* B penetration into hexagonal MoSi$_2$ through its Si-terminated (10-11) surface, 1.4 B nm⁻², initial state: lowest-energy site ≤ 2.15 Å deep, final state: lowest-energy site 2.15–4.3 Å deep: BEEF-vdW on rescaled rev-vdW-DF2 geometries (remark: not checked against measurements; the saddle leads to a state with a displaced host atom; not the effective barrier, as the route passes a lower minimum that would trap the atom) saddle-point energy relative to the initial site, ZPE not included 1.41 eV
* outward diffusion of Cl at the Si-terminated NbSi2(10-12) surface, 1.0 Cl atoms/nm², from its most stable site up to 2.15 Å deep to that on the surface: BEEF-vdW on rescaled rev-vdW-DF2 geometries (remark: not checked against measurements; a host atom moved far off its site; metastable, as a structure with a displaced host atom lies over 1 eV lower; a lower route may have been missed; not the effective barrier, as the route passes a lower minimum that would trap the atom) saddle-point energy relative to the initial site, ZPE not included 0.11 eV
* inward hopping of N atoms at the TiSi(210) surface with Si/Ti termination, axes b < c < a, the most weakly bound atom of an adsorbed layer of 10.3 N atoms/nm² (10 per cell), with the others left on the surface, from its most stable site on the surface to that up to 2.15 Å deep: r²SCAN+rVV10 on rescaled rev-vdW-DF2 geometries (remark: not checked against measurements; the layer reconstructs the surface, and other reconstructions may be lower; metastable, as a structure with one of the layer's atoms under the surface lies lower; not the effective barrier, as the route passes a lower minimum that would trap the atom) saddle-point energy relative to the initial site, ZPE not included 1.97 eV
* fluorine in-diffusion at the Si/Ti-terminated C54-TiSi$_2$(131) surface, axes a < b < c, the most weakly bound atom of an adsorbed layer of 5.4 F atoms/nm² (4 per cell), with the others left on the surface, from its most stable site up to 2.15 Å deep to that 2.15 to 4.3 Å deep: r²SCAN+rVV10 on rescaled rev-vdW-DF2 geometries (remark: not checked against measurements; the saddle leads to a state with a displaced host atom; not the effective barrier, as the route passes a lower minimum that would trap the atom) saddle-point energy relative to the initial site, ZPE not included 1.98 eV
* outward diffusion of F at the Al-terminated γ-TiAl(110) surface, indices of the four-atom cell, the most weakly bound atom of an adsorbed layer of 10.2 F atoms/nm² (7 per cell), with the others left on the surface, from its most stable site up to 2.15 Å deep to that on the surface: RPBE on rescaled rev-vdW-DF2 geometries (remark: not checked against measurements; metastable, as a structure with another adatom moved lies lower; a lower route may have been missed; not the effective barrier, as the route passes a lower minimum that would trap the atom) saddle-point energy relative to the initial site, ZPE not included 0.01 eV
* inward migration of O at the RuAl(100) surface with Al termination, weakest-bound O_ads of 4 per cell (5.6 atoms nm⁻²), starting in the first 2.15 Å below the surface and ending 2.15–4.3 Å below it, both at minimum-energy sites, coadsorbates staying on the surface: rev-vdW-DF2 (remark: not checked against measurements; metastable, as a structure with another adatom moved lies lower; a lower minimum on the outer side makes the barrier from there higher; the saddle leads to a state with another adatom moved; not the effective barrier, as the route passes a lower minimum that would trap the atom) saddle-point energy relative to the initial site, ZPE not included 1.18 eV
* outward hopping of atomic P at the Ru(10-11) facet, phosphorus at 1.5 atoms/nm², subsurface-to-surface, from the lowest-energy site 2.15–4.3 Å deep to the lowest-energy surface site: RPBE on rescaled rev-vdW-DF2 geometries (remark: not checked against measurements; metastable, as a structure with a displaced host atom lies over 1 eV lower; the saddle leads to a state with a displaced host atom; not the effective barrier, as the route passes a lower minimum that would trap the atom) saddle-point energy relative to the initial site, ZPE not included 0.09 eV
* inward hopping of O atoms at the NiSi(010) surface with Ni/Si termination, axes b < a < c, the most weakly bound atom of an adsorbed layer of 5.2 O atoms/nm² (3 per cell), with the others left on the surface, from its most stable site up to 2.15 Å deep to that 2.15 to 4.3 Å deep: BEEF-vdW on rescaled rev-vdW-DF2 geometries (remark: not checked against measurements; a whole plane shifted sideways, so it may depend on the slab's size; metastable, as a structure with a displaced host atom lies lower; the saddle leads to a state with a displaced host atom; not the effective barrier, as the route passes a lower minimum that would trap the atom) saddle-point energy relative to the initial site, ZPE not included 1.74 eV
* inward B diffusion at the FM Ni(100) surface, 1.8 B nm⁻², initial state: lowest-energy site ≤ 2.15 Å deep, final state: lowest-energy site 2.15–4.3 Å deep: RPBE on rescaled rev-vdW-DF2 geometries (remark: not checked against measurements; a host atom moved far off its site; a whole plane shifted sideways, so it may depend on the slab's size; the saddle leads to a state with a displaced host atom; not the effective barrier, as the route passes a lower minimum that would trap the atom) saddle-point energy relative to the initial site, ZPE not included 1.39 eV
* inward diffusion of N at the Si-terminated tetragonal WSi2(112) surface, the most weakly bound atom of an adsorbed layer of 4.8 N atoms/nm² (4 per cell), with the others left on the surface, from its most stable site up to 2.15 Å deep to that 2.15 to 4.3 Å deep: rev-vdW-DF2 (remark: not checked against measurements; not the effective barrier, as the route passes a lower minimum that would trap the atom) saddle-point energy relative to the initial site, ZPE not included 1.87 eV
* diffusion of subsurface S toward the Al-terminated Al$_3$Ti(110) surface, sulfur at 1.4 atoms/nm², subsurface-to-surface, from the lowest-energy site 2.15–5 Å deep to the lowest-energy surface site: r²SCAN+rVV10 on rescaled rev-vdW-DF2 geometries (remark: not checked against measurements; metastable, as a structure with a displaced host atom lies over 1 eV lower; the saddle leads to a state with a displaced host atom; not the effective barrier, as the route passes a lower minimum that would trap the atom) saddle-point energy relative to the initial site, ZPE not included 1.05 eV
* outward diffusion of F at the Ru/Si-terminated CsCl-type RuSi(110) surface, the most weakly bound atom of an adsorbed layer of 5.5 F atoms/nm² (4 per cell), with the others left on the surface, from its most stable site 2.15 to 4.3 Å deep to that on the surface: RPBE on rescaled rev-vdW-DF2 geometries (remark: not checked against measurements; a host atom moved far off its site; metastable, as a structure with a displaced host atom lies lower; a lower route may have been missed; the saddle leads to a state with a displaced host atom; the saddle leads to a state with another adatom moved; not the effective barrier, as the route passes a lower minimum that would trap the atom) saddle-point energy relative to the initial site, ZPE not included 0.21 eV